DFT results

When Ba2LaTaO6 (R-3) is calculated with DFT (PBE) (remark: doubtful: it includes the strain energy of another functional's geometry), the formation energy from the elements is -3.18 eV/atom.
We ran SCAN on NbGe2 (Fddd) (remark: doubtful: it includes the strain energy of another functional's geometry) and found that its formation energy from the elements is -0.36 eV/atom. In the lab, NbGe2 (P6222) shows a formation enthalpy of -20.8 kcal/mol, or -0.301 eV/atom (298 K).
We ran PW91 on Ga4P2AsSb (R3m) (remark: doubtful: it includes the strain energy of another functional's geometry) and found that its formation energy from the elements is -0.29 eV/atom.
We ran DFT (PBEsol) on Ti2Nb2Co5Ni (P4/mmm) (remark: doubtful: it includes the strain energy of another functional's geometry) and found that its formation energy from the elements is -0.17 eV/atom.
We ran PW91 on Pb2TiNbO6 (P4/mmm) and found that its formation energy from the elements is -2.22 eV/atom.
We ran PET-MAD-S 1.6 (machine-learned potential) on Ga2AsSb (P3m1) and found that its formation energy from the elements is -0.30 eV/atom.
When Ag3Au3Sn2 (R3m) is calculated with LAK (remark: doubtful: it includes the strain energy of another functional's geometry), the formation energy from the elements is 0.04 eV/atom.
We ran optB88-vdW on MoSSe (P-6m2) and found that its formation energy from the elements is -0.87 eV/atom.
We ran DFT (PBE) on Ti2PtSe2Te4 (P3m1) (remark: doubtful: it includes the strain energy of another functional's geometry) and found that its formation energy from the elements is -0.69 eV/atom.
We ran SevenNet-l3i5 (machine-learned potential) on Ge6SiO8 (P63mc) and found that its formation energy from the elements is -1.47 eV/atom.
We ran DFT (PBEsol) on Ag8S (Immm) (started as Immm) and found that its formation energy from the elements is 0.19 eV/atom.
When TaAs (I41md) is calculated with DFT (PBEsol), the formation energy from the elements is -0.59 eV/atom.
We ran DFT (PBE) on CsLaAl2Ge2 (Pmm2) and found that its formation energy from the elements is -0.20 eV/atom.
When Gd2LaRu8C6 (Fmmm) is calculated with PBE+U, the formation energy from the elements is -0.04 eV/atom.
When TlI-type SnS is calculated with r²SCAN+rVV10 (remark: doubtful: it includes the strain energy of another functional's geometry), the formation energy from the elements is -0.55 eV/atom. As measured, SnS (Pnma) has a formation enthalpy of -100.42 kJ/mol (298 K).
We ran DFT (PBE) on HfZr2MoO8 (P-4m2) and found that its formation energy from the elements is -2.94 eV/atom.
We ran DFT-LDA on Hf2GeO6 (Immm) (remark: doubtful: it includes the strain energy of another functional's geometry) and found that its formation energy from the elements is -2.97 eV/atom.
When NaInFe4O8 (F-43m) is calculated with DFT-LDA (remark: not the ground state; doubtful: it includes the strain energy of another functional's geometry), the formation energy from the elements is -1.52 eV/atom.
We ran DFT (PBEsol) on CuNbO3 (R3c) and found that its formation energy from the elements is -1.99 eV/atom.
We ran DFT (PBEsol) on Cs2TaNbO6 (Pmm2) and found that its formation energy from the elements is -2.60 eV/atom.
When IrLi3N (Pm-3m) is calculated with DFT (PBEsol), the formation energy from the elements is 0.48 eV/atom.
We ran PET-OMat-S (machine-learned potential) on Sc2Ni2SnTe (R3m) and found that its formation energy from the elements is -0.80 eV/atom.
When Fe3PtNi3 (R3m) is calculated with DFT-LDA (remark: doubtful: it includes the strain energy of another functional's geometry), the formation energy from the elements is 0.12 eV/atom.
When NaGaBiI (P63mc) is calculated with PET-OMAD-S (machine-learned potential), the formation energy from the elements is 0.05 eV/atom.